Relaxed structures from a DFT study of an Al vacancy near the interface of SiO2 on the polar faces of Al0.25Ga0.75N

They can include metastable forms and reference structures, such as a clean host or a free molecule. Learned potentials proposed many of the starting structures, and made any amorphous part.

A periodic cell (Al19Ga59H6N75O73Si33, net moment 3 μB), relaxed in r2SCAN:
265
Lattice="11.4786 0 0 -0.4415 11.4701 0 0.8757 -0.6175 24.9292" pbc="T T T"
N 2.297 8.828 0.44
N 8.495 7.161 0.485
N 4.624 11.051 0.578
N 9.403 4.144 0.681
N 6.241 4.883 0.743
N 3.293 5.708 0.72
N 0.158 6.436 0.704
N 5.42 7.918 0.675
N 1.033 3.385 0.845
N 10.759 9.551 0.838
N 7.787 10.312 0.837
N 1.878 0.406 0.856
N 10.377 1.124 0.919
N 7.225 1.891 0.863
N 4.131 2.691 0.941
Ga 10.292 7.703 1.233
Ga 4.094 9.286 1.209
Ga 6.792 0.071 1.34
Ga 3.744 0.841 1.296
Ga 11.153 4.689 1.339
Ga 8.031 5.393 1.254
Ga 1.919 7.023 1.267
Ga 7.218 8.498 1.295
Al 1.055 10.057 1.28
Ga 9.015 2.38 1.4
Ga 2.785 3.966 1.427
Al 5.019 6.163 1.374
Al 9.492 10.846 1.423
Al 0.595 1.647 1.454
Ga 5.908 3.159 1.493
N 8.036 5.438 3.244
N 10.275 7.717 3.213
N 7.159 8.468 3.24
N 4.111 9.214 3.206
N 1.109 9.98 3.198
N 6.778 0.073 3.302
N 3.729 0.855 3.267
N 0.631 1.64 3.318
N 8.978 2.393 3.342
N 11.17 4.684 3.284
N 5.008 6.209 3.276
N 1.973 7.008 3.254
N 9.457 10.793 3.293
N 5.909 3.195 3.404
N 2.808 3.993 3.36
Ga 1.958 0.327 3.876
Ga 10.329 1.117 3.925
Ga 4.123 2.648 3.941
Ga 1.032 3.431 3.947
Ga 9.393 4.198 3.926
Al 6.32 4.965 3.921
Al 3.263 5.744 3.907
Ga 0.164 6.477 3.874
Ga 8.515 7.215 3.892
Al 5.426 7.981 3.859
Al 2.389 8.756 3.881
Ga 10.788 9.5 3.862
Ga 7.667 10.264 3.885
Ga 4.577 11.016 3.909
Ga 7.207 1.846 3.958
N 1.934 0.347 5.824
N 7.251 2.066 5.849
N 6.321 4.986 5.82
N 3.231 5.755 5.813
N 8.531 7.226 5.849
N 5.415 8.017 5.777
N 2.403 8.719 5.811
N 10.802 9.508 5.812
N 7.81 10.121 5.795
N 4.383 10.947 5.816
N 10.333 1.114 5.864
N 4.109 2.66 5.885
N 0.996 3.447 5.88
N 9.459 4.221 5.874
N 0.188 6.45 5.851
Al 1.924 6.977 6.425
Ga 3.702 0.864 6.492
Ga 0.625 1.628 6.478
Ga 9.023 2.401 6.48
Ga 5.867 3.21 6.512
Ga 2.777 3.963 6.46
Al 11.192 4.703 6.458
Ga 8.083 5.449 6.52
Ga 5.004 6.246 6.508
Ga 10.308 7.744 6.458
Ga 7.16 8.47 6.515
Al 4.142 9.223 6.469
Ga 1.08 10.032 6.456
Ga 9.475 10.794 6.464
N 11.191 4.673 8.345
N 1.933 6.96 8.328
N 3.67 0.896 8.442
N 0.654 1.581 8.424
N 8.996 2.392 8.391
N 2.814 3.922 8.399
N 10.283 7.773 8.41
N 4.181 9.224 8.378
N 1.079 10.096 8.427
N 9.459 10.772 8.392
N 5.86 3.241 8.458
N 8.04 5.441 8.476
N 5.061 6.25 8.507
N 7.137 8.471 8.47
N 6.772 0.117 8.603
Ga 2.382 8.756 8.929
Ga 10.317 1.105 8.992
Ga 7.22 1.945 9.021
Al 4.117 2.68 8.959
Ga 1.037 3.394 9.047
Ga 9.428 4.173 9.031
Ga 3.276 5.687 9.043
Ga 0.125 6.467 8.951
Ga 7.684 10.267 8.983
Ga 4.54 11.039 9.018
Al 1.959 0.372 9.057
Al 6.323 4.96 9.146
Ga 8.525 7.236 9.11
Ga 10.793 9.536 9.082
Al 5.425 8.009 9.167
N 4.088 2.732 10.793
N 10.307 1.121 10.895
N 9.441 4.108 10.942
N 0.158 6.492 10.876
N 2.365 8.686 10.867
N 7.708 10.283 10.917
N 1.994 0.392 11.008
N 7.262 1.931 10.986
N 0.998 3.312 10.993
N 3.206 5.724 11.031
N 4.526 11.023 11.027
N 6.32 4.938 11.108
N 8.543 7.243 11.052
N 10.836 9.579 11.084
Al 1.878 6.955 11.205
N 5.347 8.081 11.157
Ga 6.799 0.113 11.502
Ga 3.808 1.004 11.52
Ga 11.205 4.676 11.532
Ga 9.441 10.832 11.545
Al 0.557 1.543 11.575
Al 9.027 2.374 11.571
Ga 5.823 3.087 11.592
Ga 1.185 10.054 11.589
Ga 2.751 3.894 11.669
Ga 8.167 5.409 11.673
Ga 7.225 8.539 11.69
Al 3.946 9.338 11.669
Ga 4.978 6.217 11.812
Ga 10.335 7.743 11.751
O 5.073 1.978 13.041
O 2.67 9.757 13.117
O 11.724 0.961 13.195
H 2.798 3.789 13.188
O 6.952 -0.064 13.278
O 9.317 2.139 13.264
O 11.399 5.142 13.272
H 10.54 7.859 13.265
O 8.701 5.26 13.388
O 7.537 8.917 13.457
O 4.988 6.034 13.639
O 9.095 11.04 13.743
Si 10.303 1.085 13.97
Si 7.507 10.415 14.037
Si 10.092 5.239 14.198
Si 5.21 2.275 14.65
O 3.271 7.7 14.615
Si 3.006 9.284 14.687
O 6.388 3.416 14.77
O 4.4 10.045 14.91
Si 4.137 6.362 14.969
O 3.737 2.72 15.153
O 10.159 4.003 15.233
O 10.105 6.554 15.183
O 2.995 5.235 15.256
O 10.628 1.458 15.508
O 5.618 1.02 15.569
O 6.928 10.481 15.558
O 1.156 3.236 15.69
Si 2.691 3.749 15.829
O 1.894 9.552 15.83
O 7.756 5.594 15.895
Si 5.382 10.918 15.857
Si 11.07 2.954 16.022
Si 7.124 4.079 16.066
O 5.04 6.598 16.336
Si 8.952 6.671 16.292
O 8.639 8.269 16.523
O 10.922 9.663 16.65
O 8.134 3.012 16.745
O 5.919 4.28 17.139
Si 0.968 9.396 17.171
O 4.895 10.564 17.348
O 2.977 3.777 17.399
Si 9.474 9.397 17.355
O 10.623 3.065 17.588
O 8.611 10.748 17.634
Si 5.583 5.775 17.664
O 9.467 6.181 17.75
O 1.07 7.933 17.909
Si 9.066 2.97 18.083
O 1.438 10.535 18.247
O 6.914 6.288 18.49
O 4.381 5.644 18.726
Si 3.128 4.611 18.752
Si 5.371 -0.455 18.902
O 8.879 1.592 18.884
Si 8.423 5.785 18.927
O 9.88 8.914 18.853
Si 8.471 0.041 18.966
O 1.821 5.539 18.97
O 4.481 0.894 19.099
O 8.571 4.171 19.071
O 6.897 -0.064 19.173
Si 1.377 7.064 19.273
Si 1.687 -0.37 19.772
O 3.395 3.438 19.819
O 4.446 9.73 19.786
O 2.102 1.18 19.972
O 2.601 7.814 20.013
Si 3.587 1.856 20.075
Si 9.955 9.842 20.192
O 11.189 10.875 20.189
O 8.896 6.505 20.29
O 11.571 6.885 20.265
O 8.655 10.781 20.274
Si 3.27 9.106 20.718
O 2.147 10.267 20.822
Si 10.185 7.124 21.056
O 10.05 8.717 21.328
O 4.356 1.885 21.491
O 5.795 -0.271 22.075
O 3.649 8.653 22.238
Si 5.259 1.147 22.585
O 10.108 6.448 22.56
O 6.156 8.621 23.145
O 5.347 4.161 23.239
O 1.556 7.304 23.234
O 11.484 4.266 23.28
O 2.753 4.691 23.341
O 6.46 1.921 23.36
O 10.202 1.905 23.374
O 8.785 4.094 23.376
O 7.403 6.239 23.388
O 1.555 0.871 23.482
O 4.684 6.591 23.528
Si 2.7 8.372 23.545
Ga 6.023 10.358 23.516
O 8.209 -0.577 23.559
O 8.74 8.314 23.567
O 10.345 10.338 23.613
O 4.137 0.642 23.725
Ga 7.024 3.704 23.723
Ga 1.192 5.564 23.678
Si 8.96 6.727 23.673
O 2.005 9.855 23.663
Si 10.213 3.45 23.792
Si 4.205 5.061 23.847
Si 6.153 7.221 23.828
Ga 11.289 0.583 23.869
Si 2.721 -0.064 24.024
Si 8.872 9.844 23.993
H 1.939 2.76 24.749
H 11.585 9.021 24.745
H 8.063 1.245 24.766
H 5.094 2.123 24.856

A periodic cell (Al19Ga59H6N75O73Si33, charge +1, net moment 4 μB), relaxed in r2SCAN:
265
Lattice="11.4786 0 0 -0.4415 11.4701 0 0.8757 -0.6175 24.9292" pbc="T T T"
N 2.297 8.824 0.435
N 8.495 7.154 0.481
N 4.624 11.047 0.578
N 9.404 4.143 0.679
N 6.242 4.882 0.74
N 3.293 5.707 0.716
N 0.158 6.433 0.698
N 5.421 7.914 0.668
N 1.035 3.385 0.841
N 10.76 9.545 0.833
N 7.787 10.307 0.845
N 1.877 0.404 0.853
N 10.38 1.123 0.915
N 7.225 1.889 0.869
N 4.131 2.692 0.936
Ga 8.031 5.39 1.244
Ga 10.292 7.697 1.221
Ga 4.091 9.278 1.189
Ga 6.793 0.066 1.322
Ga 3.74 0.843 1.272
Ga 11.155 4.688 1.329
Ga 1.918 7.02 1.255
Ga 7.219 8.489 1.279
Al 1.056 10.054 1.265
Al 0.597 1.647 1.445
Ga 9.02 2.379 1.387
Ga 2.784 3.967 1.418
Al 5.019 6.161 1.365
Al 9.499 10.844 1.408
Ga 5.906 3.161 1.483
N 8.039 5.436 3.241
N 1.973 7.005 3.25
N 10.277 7.716 3.209
N 7.16 8.462 3.234
N 4.109 9.208 3.197
N 1.111 9.979 3.191
N 6.779 0.068 3.313
N 3.726 0.857 3.256
N 0.632 1.641 3.314
N 8.982 2.394 3.338
N 11.173 4.683 3.28
N 5.009 6.21 3.273
N 9.465 10.791 3.285
N 5.91 3.196 3.402
N 2.811 3.991 3.357
Al 5.427 7.979 3.849
Ga 10.794 9.495 3.849
Ga 7.681 10.25 3.846
Ga 1.955 0.325 3.86
Ga 10.333 1.116 3.913
Ga 7.213 1.854 3.922
Ga 4.122 2.648 3.93
Ga 1.034 3.432 3.939
Ga 9.398 4.201 3.914
Al 6.322 4.969 3.911
Al 3.263 5.743 3.899
Ga 0.166 6.476 3.864
Ga 8.52 7.211 3.881
Al 2.386 8.751 3.867
Ga 4.563 11.008 3.854
N 1.935 0.343 5.817
N 7.27 2.123 5.825
N 6.326 4.994 5.816
N 3.235 5.757 5.809
N 0.19 6.453 5.846
N 8.538 7.231 5.845
N 5.418 8.023 5.777
N 2.4 8.722 5.805
N 10.807 9.506 5.807
N 7.85 10.085 5.772
N 4.313 10.928 5.783
N 10.334 1.114 5.859
N 4.114 2.661 5.882
N 0.999 3.447 5.877
N 9.465 4.23 5.869
Al 1.923 6.974 6.423
Ga 3.674 0.887 6.502
Ga 0.628 1.633 6.479
Ga 9.051 2.42 6.481
Ga 5.856 3.237 6.517
Ga 2.776 3.969 6.461
Al 11.2 4.708 6.457
Ga 8.089 5.453 6.522
Ga 5.002 6.246 6.511
Ga 10.316 7.743 6.461
Ga 7.163 8.448 6.523
Al 4.124 9.19 6.479
Ga 1.079 10.03 6.462
Ga 9.505 10.793 6.467
N 11.195 4.675 8.343
N 1.937 6.964 8.324
N 3.676 0.897 8.444
N 0.657 1.581 8.424
N 8.997 2.391 8.39
N 2.818 3.923 8.398
N 10.287 7.778 8.412
N 4.185 9.231 8.38
N 1.083 10.1 8.43
N 9.463 10.774 8.393
N 5.863 3.242 8.458
N 8.042 5.443 8.476
N 5.063 6.254 8.507
N 7.139 8.474 8.474
N 6.776 0.117 8.674
Ga 2.378 8.754 8.943
Ga 10.323 1.106 9.003
Al 4.117 2.685 8.97
Ga 9.435 4.18 9.035
Ga 3.274 5.691 9.05
Ga 0.13 6.47 8.956
Ga 7.71 10.249 9.012
Al 1.959 0.375 9.072
Ga 7.229 1.974 9.053
Ga 1.039 3.397 9.052
Ga 8.533 7.234 9.118
Ga 10.8 9.537 9.099
Ga 4.515 11.034 9.063
Al 6.324 4.968 9.154
Al 5.426 8.01 9.179
N 4.091 2.736 10.799
N 10.308 1.123 10.9
N 9.442 4.109 10.941
N 0.16 6.496 10.878
N 2.367 8.688 10.875
N 7.71 10.289 10.932
N 2.002 0.398 11.018
N 7.263 1.936 11.002
N 0.998 3.314 10.994
N 3.206 5.727 11.033
N 4.525 11.028 11.047
N 6.322 4.941 11.11
N 8.545 7.247 11.055
N 10.84 9.586 11.095
Al 1.878 6.957 11.228
N 5.347 8.085 11.162
Ga 6.8 0.118 11.528
Ga 11.206 4.679 11.539
Ga 3.812 1.018 11.562
Al 0.56 1.546 11.584
Al 9.035 2.379 11.584
Ga 5.819 3.096 11.609
Ga 1.192 10.062 11.615
Ga 9.449 10.839 11.581
Ga 2.75 3.899 11.675
Ga 8.168 5.412 11.679
Ga 7.223 8.536 11.702
Al 3.944 9.338 11.689
Ga 4.977 6.218 11.822
Ga 10.339 7.745 11.762
O 5.058 1.964 13.043
O 2.658 9.771 13.12
O 11.724 0.949 13.197
H 2.799 3.786 13.192
O 6.959 -0.056 13.295
O 9.324 2.135 13.271
O 11.403 5.151 13.273
H 10.54 7.862 13.276
O 8.708 5.254 13.385
O 7.538 8.921 13.461
O 4.989 6.026 13.641
O 9.098 11.037 13.742
Si 10.309 1.084 13.984
Si 7.507 10.414 14.054
Si 10.096 5.239 14.204
O 3.266 7.698 14.582
Si 5.201 2.271 14.658
Si 3.001 9.282 14.691
O 6.384 3.408 14.759
O 4.402 10.038 14.899
Si 4.13 6.363 14.967
O 3.729 2.722 15.149
O 10.161 3.996 15.227
O 10.103 6.554 15.183
O 2.988 5.236 15.252
O 10.633 1.455 15.518
O 5.608 1.012 15.57
O 6.921 10.476 15.57
O 1.154 3.237 15.695
Si 2.687 3.752 15.835
O 1.898 9.547 15.837
O 7.752 5.596 15.88
Si 5.37 10.911 15.862
Si 11.069 2.955 16.032
Si 7.118 4.083 16.057
O 5.026 6.611 16.333
Si 8.946 6.672 16.291
O 8.639 8.271 16.519
O 10.925 9.658 16.646
O 8.126 3.019 16.739
O 5.905 4.289 17.119
Si 0.967 9.392 17.177
O 4.868 10.558 17.346
O 2.978 3.779 17.401
Si 9.476 9.396 17.353
O 10.613 3.071 17.592
O 8.618 10.749 17.628
Si 5.574 5.781 17.658
O 9.459 6.178 17.747
O 1.071 7.928 17.91
Si 9.053 2.973 18.083
O 1.432 10.531 18.255
O 6.907 6.291 18.48
O 4.377 5.646 18.725
Si 3.126 4.611 18.757
Si 5.363 -0.458 18.9
O 8.867 1.593 18.878
Si 8.413 5.785 18.924
O 9.882 8.914 18.852
Si 8.468 0.04 18.957
O 1.817 5.535 18.977
O 4.48 0.893 19.108
O 8.556 4.172 19.071
O 6.893 -0.074 19.153
Si 1.374 7.061 19.275
Si 1.681 -0.37 19.778
O 3.396 3.438 19.823
O 4.443 9.728 19.787
O 2.097 1.18 19.976
O 2.595 7.812 20.021
Si 3.582 1.856 20.078
Si 9.949 9.843 20.191
O 11.186 10.873 20.202
O 8.886 6.505 20.288
O 11.564 6.889 20.264
O 8.649 10.783 20.269
Si 3.265 9.107 20.716
O 2.145 10.269 20.828
Si 10.177 7.126 21.049
O 10.033 8.717 21.33
O 4.344 1.885 21.501
O 5.804 -0.264 22.063
O 3.649 8.659 22.24
Si 5.258 1.147 22.582
O 10.108 6.446 22.555
O 6.157 8.619 23.141
O 5.348 4.16 23.235
O 1.554 7.299 23.231
O 11.487 4.257 23.277
O 2.752 4.684 23.343
O 6.456 1.919 23.369
O 10.191 1.898 23.382
O 8.786 4.098 23.38
O 7.401 6.232 23.382
O 1.556 0.871 23.479
O 4.681 6.59 23.524
Si 2.697 8.368 23.537
Ga 6.024 10.356 23.498
O 8.208 -0.577 23.576
O 8.733 8.307 23.578
O 10.346 10.332 23.626
O 4.144 0.623 23.728
Ga 7.024 3.704 23.71
Ga 1.19 5.56 23.664
Si 8.96 6.718 23.665
O 1.994 9.847 23.671
Si 10.213 3.446 23.787
Si 4.204 5.059 23.839
Si 6.152 7.217 23.817
Ga 11.29 0.581 23.856
Si 2.72 -0.07 24.017
Si 8.871 9.838 23.994
H 1.942 2.76 24.744
H 11.587 9.013 24.74
H 8.06 1.243 24.771
H 5.101 2.13 24.852

A periodic cell (Al19Ga59H6N75O73Si33, charge +4, net moment 1 μB), relaxed in r2SCAN:
265
Lattice="11.4786 0 0 -0.4415 11.4701 0 0.8757 -0.6175 24.9292" pbc="T T T"
N 8.516 7.101 0.481
N 2.335 8.798 0.454
N 4.596 11.019 0.563
N 9.432 4.132 0.682
N 6.254 4.874 0.747
N 3.308 5.689 0.714
N 0.181 6.414 0.689
N 5.414 7.893 0.658
N 1.067 3.38 0.837
N 10.811 9.493 0.819
N 1.909 0.399 0.868
N 10.424 1.153 0.921
N 7.251 1.92 0.852
N 4.149 2.656 0.962
N 7.794 10.264 0.978
Ga 6.76 0.108 1.174
Ga 8.047 5.353 1.241
Ga 1.935 7.002 1.24
Ga 10.312 7.659 1.205
Ga 7.212 8.386 1.216
Ga 4.107 9.262 1.197
Al 1.097 10.038 1.238
Ga 3.757 0.814 1.306
Ga 11.184 4.676 1.311
Al 9.595 10.849 1.273
Al 0.643 1.652 1.442
Ga 9.048 2.381 1.377
Ga 2.811 3.953 1.409
Al 5.022 6.141 1.356
Ga 5.915 3.162 1.484
N 10.29 7.703 3.206
N 7.171 8.432 3.226
N 4.145 9.218 3.25
N 1.138 9.971 3.186
N 9.533 10.792 3.236
N 6.802 0.088 3.261
N 3.784 0.813 3.333
N 0.677 1.631 3.32
N 9.009 2.39 3.335
N 11.197 4.674 3.276
N 8.053 5.427 3.252
N 5.021 6.204 3.275
N 1.992 6.999 3.253
Ga 7.724 10.256 3.26
N 5.927 3.189 3.411
N 2.837 3.975 3.36
Ga 0.186 6.466 3.848
Al 5.437 7.962 3.842
Ga 10.828 9.474 3.8
Ga 1.986 0.304 3.863
Ga 10.367 1.121 3.857
Ga 7.241 1.852 3.897
Ga 4.143 2.636 3.936
Ga 1.059 3.429 3.926
Ga 9.422 4.2 3.895
Al 6.332 4.962 3.902
Al 3.273 5.732 3.886
Ga 8.541 7.199 3.857
Al 2.404 8.743 3.856
Ga 4.656 10.991 3.899
N 1.979 0.324 5.834
N 10.35 1.129 5.822
N 7.273 2.112 5.807
N 6.322 4.995 5.82
N 3.219 5.747 5.805
N 0.181 6.46 5.84
N 8.533 7.257 5.838
N 5.398 8.005 5.782
N 2.417 8.731 5.803
N 10.813 9.492 5.779
N 4.122 2.644 5.897
N 1.006 3.45 5.872
N 9.473 4.229 5.862
N 4.709 10.988 6.054
Ga 9.045 2.423 6.449
Al 1.912 6.97 6.421
Ga 3.689 0.886 6.543
Ga 0.678 1.653 6.473
Ga 5.862 3.226 6.495
Ga 2.776 3.961 6.469
Al 11.205 4.712 6.45
Ga 8.094 5.416 6.516
Ga 4.957 6.189 6.523
Ga 10.32 7.735 6.473
Al 4.101 9.153 6.511
Ga 1.117 10.017 6.477
Ga 9.797 10.876 6.514
Ga 7.076 8.163 6.604
N 5.972 10.994 6.686
N 6.055 11.188 7.935
N 11.179 4.675 8.335
N 1.901 6.953 8.315
N 9.416 10.773 8.34
N 0.614 1.576 8.414
N 8.972 2.382 8.363
N 5.83 3.251 8.449
N 2.791 3.924 8.403
N 10.261 7.777 8.413
N 4.104 9.184 8.399
N 1.038 10.094 8.44
N 3.612 0.912 8.468
N 8.015 5.435 8.47
N 5.019 6.25 8.514
N 7.101 8.435 8.47
Ga 7.68 10.217 8.931
Ga 10.294 1.118 9.022
Al 4.076 2.692 8.998
Ga 9.445 4.207 9.042
Ga 0.115 6.466 8.975
Ga 2.304 8.717 8.992
Al 1.902 0.375 9.104
Ga 7.27 2.251 9.141
Ga 1.014 3.397 9.066
Ga 3.221 5.69 9.084
Ga 8.535 7.208 9.147
Ga 10.773 9.515 9.143
Ga 4.361 10.998 9.065
Al 6.285 5.003 9.178
Al 5.354 7.993 9.22
N 4.059 2.748 10.814
N 7.647 10.317 10.82
N 10.271 1.119 10.897
N 9.405 4.107 10.935
N 11.597 6.501 10.884
N 2.312 8.681 10.915
N 1.974 0.4 11.03
N 7.226 1.94 10.985
N 0.959 3.314 10.996
N 4.495 11.034 11
N 6.292 4.943 11.119
N 3.161 5.731 11.054
N 8.508 7.255 11.057
N 10.788 9.599 11.106
N 5.301 8.089 11.165
Al 1.827 6.95 11.318
Ga 6.758 0.112 11.493
Ga 3.782 1.034 11.596
Al 0.532 1.548 11.599
Al 9.021 2.383 11.606
Ga 11.171 4.682 11.562
Ga 9.389 10.845 11.609
Ga 5.762 3.114 11.664
Ga 2.706 3.901 11.704
Ga 8.136 5.419 11.705
Ga 7.177 8.552 11.671
Al 3.897 9.346 11.718
Ga 1.153 10.076 11.675
Ga 10.3 7.748 11.793
Ga 4.934 6.22 11.856
O 5.031 1.955 13.045
O 2.63 9.83 13.123
O 6.945 -0.052 13.245
O 11.696 0.932 13.193
H 2.756 3.758 13.214
O 9.305 2.135 13.276
O 11.415 5.186 13.273
H 10.514 7.882 13.301
O 8.732 5.264 13.375
O 7.536 8.945 13.402
O 4.968 6.01 13.652
O 9.072 11.043 13.691
Si 10.293 1.088 13.998
Si 7.479 10.422 14.035
Si 10.109 5.253 14.224
O 3.243 7.714 14.5
Si 5.184 2.288 14.678
O 6.378 3.415 14.73
Si 2.986 9.296 14.701
O 4.4 10.037 14.874
Si 4.089 6.378 14.97
O 3.716 2.754 15.147
O 10.164 3.984 15.2
O 2.943 5.254 15.239
O 10.107 6.566 15.191
O 10.614 1.45 15.525
O 6.903 10.488 15.542
O 5.593 1.013 15.555
O 1.141 3.227 15.693
Si 2.662 3.771 15.848
O 7.744 5.625 15.849
O 1.907 9.551 15.86
Si 5.35 10.914 15.862
Si 11.057 2.956 16.044
Si 7.1 4.117 16.037
O 4.976 6.654 16.327
Si 8.937 6.693 16.294
O 8.643 8.294 16.512
O 8.104 3.056 16.727
O 10.932 9.666 16.658
O 5.867 4.331 17.069
Si 0.968 9.402 17.205
O 4.841 10.56 17.337
O 2.95 3.809 17.409
Si 9.48 9.412 17.362
O 10.587 3.091 17.59
Si 5.542 5.812 17.647
O 8.618 10.764 17.622
O 9.437 6.192 17.748
O 1.085 7.934 17.923
Si 9.023 2.999 18.079
O 1.423 10.535 18.292
O 6.884 6.313 18.457
O 4.357 5.667 18.722
Si 3.11 4.628 18.773
Si 5.352 -0.452 18.893
Si 8.457 0.059 18.945
O 8.834 1.615 18.863
Si 8.383 5.804 18.92
O 9.881 8.937 18.868
O 1.8 5.543 19.024
O 6.884 -0.08 19.132
O 4.473 0.899 19.114
O 8.522 4.192 19.071
Si 1.368 7.076 19.295
Si 1.679 -0.36 19.814
O 3.399 3.448 19.828
O 4.439 9.735 19.786
O 2.095 1.19 20.009
Si 3.581 1.867 20.082
O 2.584 7.82 20.062
Si 9.931 9.867 20.205
O 8.856 6.526 20.287
O 11.545 6.943 20.274
O 8.645 10.825 20.27
O 11.191 10.869 20.268
Si 3.267 9.122 20.718
O 2.156 10.289 20.869
Si 10.146 7.159 21.033
O 9.962 8.744 21.363
O 4.356 1.901 21.509
O 5.862 -0.234 22.031
O 3.683 8.695 22.255
O 10.111 6.455 22.541
Si 5.284 1.161 22.567
O 6.197 8.591 23.113
O 5.368 4.169 23.227
O 1.589 7.285 23.241
O 11.504 4.241 23.275
O 6.472 1.924 23.39
O 10.172 1.887 23.393
O 8.811 4.136 23.412
O 2.759 4.643 23.351
O 7.392 6.204 23.378
Ga 5.973 10.315 23.446
O 1.579 0.84 23.48
O 4.66 6.588 23.521
Si 2.737 8.349 23.533
Ga 1.209 5.546 23.633
O 4.181 0.59 23.717
Ga 7.038 3.708 23.693
Si 8.964 6.647 23.652
O 8.729 8.258 23.686
O 2.011 9.816 23.734
Ga 11.313 0.6 23.846
Si 10.23 3.443 23.783
Si 4.208 5.043 23.826
Si 6.143 7.191 23.79
O 10.332 10.323 23.825
O 7.719 10.839 23.752
Si 2.755 -0.088 24.015
Si 8.853 9.784 24.076
H 1.978 2.762 24.739
H 11.678 8.917 24.723
H 8.09 1.327 24.754
H 5.124 2.069 24.874
